Simulation summary

Pd (Fm$\bar{3}$m, no. 225), He–vacancy complex / PBEsol on rescaled r²SCAN geometries (remark: not checked against measurements; run without spin, though r2SCAN would give the crystal moments) / log₁₀ c$_v$ for 50% He trapping at 100 °C (c$_v$ in vacancies per host atom) -36.8 / log₁₀ c$_v$ for 50% He trapping at 400 °C (c$_v$ in vacancies per host atom) -19.9 / log₁₀ c$_v$ for 50% He trapping at 800 °C (c$_v$ in vacancies per host atom) -12.1
anatase TiO$_2$(001) surface hydroxylated with 4.7 singly coordinated (terminal) OH per nm², reaction O-H* + O-Ti(OEt)3* → (O)2Ti(OEt)2* + EtOH (later ligand exchange; following O-H* + Ti(OEt)4 → O-Ti(OEt)3* + EtOH; the grafted Ti is bonded to one O and one OH of the surface), 1.28 nm² supercell / rev-vdW-DF2//r²SCAN+rVV10 (remark: not checked against measurements) / net reaction energy to the desorbed, separated products 0.84 eV / energy change of reaction to the separated products at the most favorable site identified 0.76 eV / ΔE$_{rxn}$ (adsorbed products, before desorption) 0.27 eV / E$_{des}$ (product) 0.56 eV
gas-phase proton-transfer reaction WCl$_4$F$_2$ + HF → WCl$_3$F$_3$ + HCl / ωB97M-V//ωB97X-D3(BJ) (remark: this method missed its lab check on activation energies) / activation enthalpy at 298 K relative to the separated reactants on the singlet surface 58.4 kJ/mol
hexagonal La$_2$O$_3$, cobalt substituting for lanthanum, charge +1, spin 5/2, about C3v symmetry, nucleus: La with 7 O at 2.36 to 2.67 Å, 3.99 Å from the atom with the most spin, mean of 6 alike / hybrid DFT (HSE06) (remark: hardly checked against measurements for such a metal; the isotropic part lacks core polarization) / isotropic HFCC for lanthanum-139 3.05 MHz / anisotropic ¹³⁹La hyperfine coupling constant b (A∥ = a + 2b) 0.89 MHz
a-InGaZnO (In:Ga:Zn = 3:2:1), O atom (bonded to 4 In at 2.18 to 2.23 Å), melt-quench model no. 8, without defects / r²SCAN with semicore states (remark: such values missed their lab check; a learned potential made the glass) / ¹⁷O quadrupolar coupling constant C_Q -1.91 MHz
Si–O bond-breaking reaction of the OH⁻ anion with the hafnium silicate cluster SiF$_3$-OHf(OH)$_3$ in water, with 3 extra explicit water molecules and 1 M etchant, via an associative route / r²SCAN-D4/SMD//B3LYP-D4 (remark: this method missed its lab check; the change with temperature is unreliable; the metal has fewer neighbors than in many solids, so may react far more easily than its film; the metal may hold too few waters; forms with a further bridge, which can be much lower, were left out) / log10 of the Eyring rate constant per bond (s⁻¹) at 80 °C and 1 M etchant 6.4
near-interface V_N–F defect in the Al$_2$O$_3$/Al$_{0.25}$Ga$_{0.75}$N(0001) stack, distance from interface 1 4.0 Å, within Al$_{0.25}$Ga$_{0.75}$N, (0001) Ga-face in contact with Al$_2$O$_3$ / hybrid DFT (HSE06) (remark: one site in one model; not checked against measurements) / reaction energy ΔE of passivation by atom exchange with F$_2$ molecules, for a Fermi level in the middle of the Al$_{0.25}$Ga$_{0.75}$N band gap (ΔE < 0 if exothermic) -4.82 eV / passivation energy using HF, liberating 1/2 H$_2$, negative when exothermic, with E$_F$ at gap centre of Al$_{0.25}$Ga$_{0.75}$N -1.92 eV
amorphous HfAl2O5, one Kr atom, at one cell's lowest site, centred 0.84 Å from the nearest atom of the undisturbed glass, closest contact Kr to O 2.70 Å / PBE0-D3(BJ) on r²SCAN+rVV10 geometries (remark: not checked against measurements; a learned potential made the glass; bonds of the glass change) / E$_{sol}$ (vs. free gas, < 0 if bound) 1.45 eV
gaseous ScMe, name: methylscandium / binary-encounter-Bethe (BEB) theory on Hartree-Fock orbitals with an ωB97M-V threshold (remark: not checked against measurements; its ionization threshold is unsure; spin-contaminated) / total electron impact ionisation cross-section at 8 eV 1.08 Å² / total electron impact ionisation cross-section at 10 eV 2.08 Å² / total electron impact ionisation cross-section at 12 eV 3.06 Å² / total electron impact ionisation cross-section at 15 eV 4.30 Å²
thermal ALD of NiAl on Al-terminated NiAl(100) from Ni(dmap)2, then AlH3(N(CH3)3), doses: 10 Pa for 2 s then 100 Pa for 10 s, with 5 s purges, dmap: 1-dimethylamino-2-propoxide / a mean-field microkinetic model on optB88-vdW//rev-vdW-DF2 (worse than guessing on published processes) (remark: this model missed its lab check; growth from the precursor alone may be false; the precursor already loosens a ligand as it lands; the model has no sink for the precursor's carbon, so any that stays limits growth; saturation is unsure, as dense layers rebuild the surface; unlimited, CVD-like growth from an endless supply of gas, off the film's composition, with solid C favoured; the co-reactant alone keeps depositing its own metal) / net Al growth per cycle at 300 °C 2.5e+06 atoms/nm² / net Ni growth per cycle at 300 °C 29000 atoms/nm²
a-InGaZnO (In:Ga:Zn = 4:1:1), In atom (bonded to 6 O; 3.91 Å from the defect) at interstitial H (charge -1; as a hydroxyl; nearest metals Ga at 2.5 Å, Ga at 2.5 Å, In at 2.6 Å, In at 2.7 Å and In at 2.8 Å) / DFT (r2SCAN) (remark: such values missed their lab check, which had only other elements; a learned potential made the glass; the structure isn't a minimum in HSE06; metals trap two of the electrons, and in HSE06 such forms are almost never as stable as charge +1) / C_Q (e²qQ/h) of ¹¹⁵In -163 MHz / quadrupole asymmetry parameter η 0.66
bare CoSi2(111), ending in a Si-Co-Si trilayer, ordered monolayer of the amine C4H11N (R-NH2 → RNH2*, R = butyl), grafting density 4.1 molecules/nm², 2 per simulation cell / rev-vdW-DF2 (remark: not checked against measurements) / WF of the uncoated surface 5.32 eV
a-InGaZnO (In:Ga:Zn = 5:1:3), O atom (bonded to 1 In, 1 Ga and 1 Zn; to 1 In, 1 Ga and 2 Zn without the defect; 2.39 Å from the defect) at an O vacancy holding one H (charge +1; as H on metal; the missing O was bonded to 2 In and 2 Zn; nearest metals Zn at 1.9 Å, Zn at 2.0 Å, In at 2.2 Å, In at 2.4 Å and Ga at 3.3 Å) / DFT (r2SCAN) (remark: such values missed their lab check; a learned potential made the glass; the sign means little, as η is near 1) / ¹⁷O quadrupolar coupling constant C_Q -3.83 MHz / quadrupole asymmetry parameter η 0.90
gaseous Ni(OMe)2, name: dimethoxonickel / G0W0@ωB97X-D3(BJ)//ωB97X-D3(BJ) (remark: not checked against measurements) / negative of the energy of occupied level 13 relative to vacuum, counted from the highest, degenerate levels grouped 15.0 eV / negative of the energy of occupied level 14 relative to vacuum, counted from the highest, degenerate levels grouped 15.2 eV / negative of the energy of occupied level 15 relative to vacuum, counted from the highest, degenerate levels grouped 15.3 eV / negative of the energy of occupied level 16 relative to vacuum, counted from the highest, degenerate levels grouped 15.4 eV / negative of the energy of occupied level 17 relative to vacuum, counted from the highest, degenerate levels grouped 16.3 eV / negative of the energy of occupied level 18 relative to vacuum, counted from the highest, degenerate levels grouped 16.6 eV
Ti-for-Al substitution at the coincidence-site-lattice interface of RuAl(110) with O-terminated α-quartz SiO$_2$(0001), solute at the most compressed of the Al sites, 1.26 nm² of interface per solute, matching 10:6 surface unit cells, rotated 0°, SiO$_2$ at 1.1% and -1% strain / DFT (r2SCAN) (remark: not checked against measurements; an idealized interface, with no sites tried inside the SiO2; the partner has distorted; may not be fully relaxed; the host has moments that may be an artifact; the interface was relaxed in a higher electronic state) / impurity segregation energy with respect to a substitutional lattice site in bulk RuAl (negative if bound) -0.29 eV
first saddle point on the pathway for aqueous-phase Si–N cleavage by HF in a SiF$_3$–NHSiH$_3$ cluster representing silicon nitride, 6 further explicit waters, etchant at 1 mol/L, associative path; at this point: Si-F forms and H transfer / B3LYP-D4/C-PCM / Si–N distance to the leaving group 1.675 Å / imaginary frequency magnitude 32 cm^-1 / interatomic distance r(Si-F) for the developing bond 3.011 Å / ∠(forming bond, bond to LG) 67 degrees
α-quartz SiO$_2$ (P3$_2$21, no. 154), carbon substituting for oxygen complexed with fluorine substituting for oxygen, net spin moment: 0 μB for charge +1, 1 μB for charge 0 / HISS + one-dimensional multiphonon theory with HSE06 coupling (remark: depends on where the coupling is taken; such values missed their lab check badly, and real capture can be far faster) / direct multiphonon hole capture cross-section at 300 K, charge state 0 1.3e-16 cm²
SiF* → F* + Si* on Pt(111) / rev-vdW-DF2 (remark: not checked against measurements) / ΔE of reaction with adsorbates at infinite separation 2.46 eV
a parallel bilayer of CdI2-type ZnCl2 on GaS in AbbA BcA stacking, sites lettered from the bottom, anions in capitals, strained to a common lattice / r²SCAN+rVV10 (remark: not checked against measurements; rough, as the fitted sliding curve is poor) / rigid-layer shear mode frequency 16.3 cm^-1
gaseous ZrCpBr, name: bromo(cyclopentadienyl)zirconium / binary-encounter-Bethe (BEB) theory on G0W0 levels//ωB97X-D3(BJ) (remark: not checked against measurements) / total electron impact ionisation cross-section at 8 eV 0.550 Å² / total electron impact ionisation cross-section at 10 eV 1.41 Å² / total electron impact ionisation cross-section at 12 eV 3.38 Å² / total electron impact ionisation cross-section at 15 eV 6.51 Å² / total electron impact ionisation cross-section at 20 eV 11.3 Å² / total electron impact ionisation cross-section at 30 eV 17.5 Å²
bare rutile SnO2(110), ordered monolayer of the phosphonic acid C4H11O3P (R-PO(OH)2 → RPO3H* + H*, R = butyl, H* on a surface anion), 4.66 molecules per nm², 2 per cell / optB88-vdW on rev-vdW-DF2 geometries (remark: not checked against measurements; sensitive to the slab's thickness; not every molecule is bonded to the surface; protons moved, so the layer isn't quite the equation's product) / energy of reaction per attached molecule starting from the unfunctionalised substrate and the gas (negative if downhill) -3.08 eV
O$_3$ adsorbed on fluorinated rutile GeO$_2$(110) with 5.6 terminal and 5.6 bridging F per nm², undissociated, 0.93 molecules/nm² / HSE06-D3//r²SCAN+rVV10 (remark: not checked against measurements; depends on the slab's thickness) / ΔE$_{ads}$ (negative means binding) -0.19 eV
Al (Fm$\bar{3}$m, no. 225), substitutional Cu-Cu pair on Al sites, separated by 4.01 Å, their lattice sites by 3.99 Å, 4 host atoms adjacent to both, 108-site supercell / RPBE on rescaled r²SCAN geometries (remark: the same calculation in r2SCAN missed its lab check on indium's pairs in Cu and Ag; may not be converged with the k-mesh) / binding energy E$_b$ (positive values indicate an attractive interaction) 0.006 eV
dissociation of adsorbed CH$_3$CCH into adsorbed CH$_2$CCH and H on Si/Ti-terminated C54 TiSi$_2$(131) (a < b < c setting) / rev-vdW-DF2 / r(C···H) of the scissile bond in the transition structure 1.63 Å / TS imaginary mode frequency with a frozen slab (absolute value) 1000 cm^-1 / transition-state net Bader charge of the adsorbate -2.22 e / zero-point energy contribution to the forward activation barrier -0.20 eV
cleavage of Al(CH$_3$)$_2$Cl* into Al(CH$_3$)$_2$* + Cl* on an Al$_3$Ta(110) slab terminated by Al and pre-covered by 8.6 CH$_3$O per nm², supercell area of 1.4 nm² / optB88-vdW//rev-vdW-DF2 (remark: the same calculation in rev-vdW-DF2 missed its lab check on clean surfaces' barriers; an adsorbed state may be short-lived; the layer has a lower arrangement that the search missed; the saddle has no imaginary mode on a rigid slab; the surface itself rearranges; the layer rearranges into a higher form than its reference, and a lower one may exist) / activation energy from the adsorbed reactant 2.00 eV
Ta substituting for Al at the coincidence interface of RuAl(110) with Ti-terminated TiN(111), substituting on the most open Al site, one solute atom per 1.64 nm², matched at 13:21 surface cells, rotated by 11.3°, TiN strained by 1.7% and -1.2% / DFT (r2SCAN) (remark: not checked against measurements; an idealized interface, with no sites tried inside the TiN) / impurity segregation energy with respect to a substitutional lattice site in bulk RuAl (negative if bound) 0.67 eV
amorphous In-Ga-Zn oxide (In:Ga:Zn = 10:1:1), O atom (bonded to 3 In and 1 Ga; 2.98 Å from the defect) at interstitial H (charge +1; as a hydroxyl; nearest metals In at 2.4 Å, In at 2.6 Å, In at 2.7 Å, In at 2.8 Å and In at 3.1 Å) / HSE06 on r²SCAN geometries (remark: such values missed their lab check; a learned potential made the glass) / ¹⁷O quadrupolar coupling constant C_Q -2.81 MHz
clean Nb(110) surface after uptake of 4.3 N atoms/nm², reaction 1/2 N2(g) → N(surface), 0.92 nm² supercell / rev-vdW-DF2//r²SCAN+rVV10 (remark: r2SCAN+rVV10 missed its lab check) / mean ΔE$_{rxn}$ from zero up to this coverage -2.78 eV / mean energy change of the reaction on going from 3.3 nm⁻² to this coverage -2.65 eV
ZnTe, germanium substituting for zinc, net spin moment: 1 μB for charge +1, 0 μB for charge 0 / DFT (r2SCAN) (remark: such energies were too low in their lab check) / vertical optical emission energy, conduction band to defect, charge +1 before capture 0.98 eV / vertical photoionization energy for electron emission from charge state 0 1.43 eV / photon energy of vertical emission on hole capture at charge 0, if radiative 0.37 eV / vertical photoionization energy for hole emission from charge state +1 0.82 eV
substitutional indium (In_Hf) near the interface in an amorphous HfO$_2$-on-InGaZn$_4$O$_7$ stack, both layers amorphous, layer: amorphous HfO$_2$, distance from interface 2: 0.6 Å, bonded atoms: 7 O / DFT (r2SCAN) (remark: one site in one model; a metastable level in HSE06; involves a charge at which the stack's own anions bond to each other; not converged with the cell's size; the same calculation in HSE06 missed its lab check) / thermodynamic transition level ε(+1/0) relative to the valence band maximum of amorphous InGaZn$_4$O$_7$ 0.83 eV
NH$_2$OH + SiH$_2$(OH)(PH$_2$) reaction yielding SiH$_2$(OH)(ONH$_2$) + PH$_3$ in water, 1 mol dm⁻³ in pure water, undissociated forms, no explicit solvent / LC-ωPBE-D3(BJ)/SMD//B3LYP-D4 (remark: checked against only a few measurements) / ΔG at 25 °C -66.1 kJ/mol
a-InGaZnO (In:Ga:Zn = 3:1:2), O atom (neighbours Ga at 1.83 Å (which has 4 O), Ga at 1.96 Å (4 O), In at 2.16 Å (4 O); 2.37 Å from the defect) at interstitial H (charge -1; as H on metal; nearest metals Ga at 1.7 Å, In at 1.9 Å, In at 2.3 Å, Zn at 3.2 Å and Ga at 3.5 Å) / LAK on r²SCAN geometries (remark: such values missed their lab check; a learned potential made the glass; usually not the lowest form at this charge) / ¹⁷O quadrupolar coupling constant C_Q 4.28 MHz / quadrupole asymmetry parameter η 0.34